[r2SCAN+U] orthorhombic Mo₂MgO₅ in Cmcm: volume = 12.6 Å³ per atom
[r²SCAN] monoclinic Ta₇Si in C2/m: density = 15.42 g/cm³, energy above competing phases = 29 meV/atom, cohesive energy = 7.76 eV/atom, states at Fermi level = 0.88 per eV per atom
[r2SCAN+U] tetragonal CrFeLi₂O₄ in I4̄m2: volume = 8.7 Å³ per atom
[r²SCAN] Hf4CrC3P2 in P-3m1: net magnetic moment = 0.00 μB per atom